First-principles data

Formula & Space group & Case & Functional & Remark & Result \\
\hline
reconstruction of the clean β-phase Ga$_2$O$_3$ (010) face, with 0.7 O removed per nm² and 2 F put in place of each & - & reaction O(surface) + F2(g) → 2 F(surface) + 1/2 O2(g), lateral cell area of 1.37 nm² & RPBE//r2SCAN+rVV10 & not checked against measurements; a rebuilt layer, which a real surface needn't reach & mean reaction energy between zero coverage and this coverage -4.66 eV \\
the reaction Al(CH3CH(CH2)CH3)F2* → Al(CH3CH(CH2)CH3)F* + F* on Al-terminated Al3Ti(110) & - & - & RPBE//rev-vdW-DF2 & this method puts whole depositions too far uphill & ΔE$_{rxn}$ (species adsorbed separately) 0.40 eV \\
the reaction CH3CHCHCH2* → CH2CHCHCH2* + H* on Ru(0001) & - & - & optB88-vdW//rev-vdW-DF2 & not checked against measurements & ΔE$_{rxn}$ (species adsorbed separately) -0.29 eV \\
hydroxylated (101) surface of α-cristobalite SiO$_2$, 4.9 OH nm⁻², all single silanols & - & reaction O-Hf(NEtMe)3* + N2H4 → O-Hf(NEtMe)2(NHNH2)* + HNEtMe (co-reactant's ligand exchange; following O-H* + Hf(NEtMe)4 → O-Hf(NEtMe)3* + HNEtMe; the grafted Hf is bonded to one O and one OH of the surface), 1.63 nm² slab cell & RPBE//r2SCAN+rVV10 & not checked against measurements; other bonds change too & energy of the separated products relative to the separated reactants -1.54 eV; energy change from separated reactants to products still adsorbed on the surface -0.42 eV \\
Si & Fd-3m, cubic & Mg_Si at the extrinsic Frank partial, Burgers vector 1/3⟨111⟩, line along ⟨110⟩, fault plane (111), core structure: 5/7 ring, with every atom fourfold, one defect per 15.4 Å of line & r2SCAN meta-GGA & - & d$_{NN}$(Mg), bulk, q = -1 2.51 Å; Löwdin charge of Mg in the bulk, charge state -1 1.37 e; Hirshfeld moment on the Mg atom in the bulk crystal (q = -1) 0.10 μ_B \\
reaction Mo(PhEt)* + O* → Mo(cyclo[C(CHCH3)CHCHCHCHCH])* + OH* on Mo(321) & - & PhEt: ethylbenzene & RPBE//rev-vdW-DF2 & - & transition-state energy relative to the separately adsorbed reactants 1.76 eV \\
aqueous [Ru(C6H8N3O2)(H2O)3]²⁺ & - & octahedral, doublet, ligand bound by 1 amine N, 1 carboxyl O and 1 ring N, protonated at ring N; ligand, in any protonation state: L-histidinate & B3LYP-D4/C-PCM with 12 explicit outer waters & - & Ru–N(ligand ring) bond length (mean) 2.016 Å; mean coordination bond length ⟨Ru–O(carboxyl)⟩ 2.025 Å; ⟨r(Ru–N_amine)⟩ 2.068 Å; mean ruthenium–oxygen distance for inner-sphere water ligands 2.092 Å; H-bond count with outer waters (solute as donor) 8; number of HOH···solute hydrogen bonds from the outer waters 3 \\
hydroxyl-covered monoclinic HfO$_2$(001) with a bridging OH density of 7.6 × 10¹⁴ cm⁻² & - & C atom (in C6H18N3Sn; bonded to 3 H and N; C-N 1.47 Å) of the adsorbed product of the step O-H* + Sn(NMe2)4 → O-Sn(NMe2)3* + HNMe2, coverage 0.95 × 10¹⁴ cm⁻² & PBEsol ΔSCF on r2SCAN+rVV10 geometries & its lab check passed, but had no case like this; the product may have lower forms & C 1s core ionization energy (relative to the vacuum level of the surface with no adsorbate, calibrated using one experimental peak) 290.46 eV \\
gaseous WI5 & - & name: tungsten pentaiodide & B2GP-PLYP-D3(BJ)//ωB97X-D3(BJ) & not checked against measurements & ionisation energy (vertical) 7.33 eV; adiabatic electron affinity 3.35 eV \\
single gas-phase pair of neutral Cl and Ru atoms & - & lowest-energy electronic solution found, vs. two non-interacting atoms & scalar-relativistic LDA & not checked against measurements & interatomic potential energy U(r) at r = 1.2 Å 37.41 eV; interatomic potential energy U(r) at r = 1.3 Å 21.97 eV; interatomic potential energy U(r) at r = 1.4 Å 12.11 eV; interatomic potential energy U(r) at r = 1.5 Å 5.775 eV; interatomic potential energy U(r) at r = 1.6 Å 1.467 eV; interatomic potential energy U(r) at r = 1.8 Å -2.976 eV \\
GaN (wurtzite), Mg content 4.17% and Ti content 4.17% of cation sites & - & zero stress, one Ga$_{44}$Mg$_2$Ti$_2$N$_{48}$ special quasirandom structure (SQS) & r2SCAN+rVV10 & not checked against measurements & kt² 1.9 % \\
Al$_4$Ca & I4/mmm, tetragonal & randomly distributed Ca vacancies, 30% of Ca sites, equivalent to 6.0 per 100 total lattice sites, no thermal vibrations, isotropic average & LDA + Kubo-Greenwood on PBEsol geometries & not checked against measurements; the extrapolation to zero broadening is over 20% unsure; may be somewhat high, as the method gives the perfect crystal a resistivity too; a cell changed shape, which a film might not allow & ρ$_0$ 17.7 μΩ·cm; concentration-normalised residual resistivity of the defects 2.9 μΩ cm per % of sites \\
Ir & Fm-3m, cubic & freestanding 0.68-nm-thick (110)-oriented thin film, thickness: 5 atomic layers, top-side adsorbate: ordered Cl at 9.5 atoms/nm², temperature: 300 K, transport direction: [1-10] & r2SCAN meta-GGA & not checked against measurements; magnetic here, unlike the bulk, perhaps spuriously; functionals differ widely on its moments; the adsorbed atoms are so close that they probably repel and overlap & G$_{ball}$/W (ΔE$_F$ = -0.2 eV) 13.3 G₀/nm; G$_{ball}$/W (ΔE$_F$ = -0.1 eV) 12.4 G₀/nm; G$_{ball}$/W (ΔE$_F$ = +0.1 eV) 13.3 G₀/nm; G$_{ball}$/W (ΔE$_F$ = +0.2 eV) 15.0 G₀/nm \\
amorphous InGaZnO4 & - & O atom (bonded to 1 In, 1 Ga and 1 Zn; 2.67 Å from the defect) at an O vacancy holding two H (charge 0; as two H on metals; the missing O was bonded to 3 In and 1 Ga; nearest metals Ga at 1.7 Å, In at 2.1 Å, In at 2.3 Å, In at 2.6 Å and Zn at 3.4 Å) & HSE06 on r2SCAN geometries & such values missed their lab check; a learned potential made the glass; the sign means little, as η is near 1 & NQCC C_Q for ¹⁷O 5.47 MHz \\
the gas-phase dissociation Mo(O)HCl⁺ (rearranged) → Mo(O)H + Cl⁺ & - & - & ωB97M-V//ωB97X-D3(BJ) & not checked against measurements & dissociation energy at 0 K 9.19 eV \\
the reactant complex of the gas-phase abstraction Ru(CH2CHCHCH2)(PhEt) + H → Ru(cyclo[C(CHCH3)CHCHCHCHCH])(CH2CHCHCH2) + H2 & - & doublet; PhEt: ethylbenzene & PW6B95-D3(BJ)//ωB97X-D3(BJ) & not checked against measurements & enthalpy change from the free reactants at 298 K -78.9 kJ/mol \\